DFT results

With r2SCAN on r2SCAN+rVV10 geometries, we obtain for reacted H2 (split into 2 × H (on Co and Si)) on clean Si-Co-Si trilayer-terminated CoSi$_{2}$(111) (coverage 0.91 per nm²) (remark: other products may be lower) a work function with the adsorbate of 5.15 eV.

With r2SCAN on r2SCAN+rVV10 geometries, we obtain for intact adsorbed GaMe3 on fully oxygen-covered TiN(111), with the O adatoms extending the N sublattice and a third of them carrying H (coverage 1.08 per nm²) (remark: an idealized termination) a work function with the adsorbate of 4.18 eV.

Calculations on reacted CF2 (turned into CHF2 (with H from the slab, on Ru)) on Ru(0001), with a full layer of H in fcc hollows (coverage 0.99 per nm²) with r2SCAN on r2SCAN+rVV10 geometries (remark: other products may be lower) yield a work function with the adsorbate of 5.24 eV.

Calculations on reacted H2O2 (split into 2 × OH (on Mo)) on pristine Mo(110) (coverage 0.89 per nm²) with r2SCAN on r2SCAN+rVV10 geometries (remark: other products may be lower) yield a work function with the adsorbate of 3.85 eV.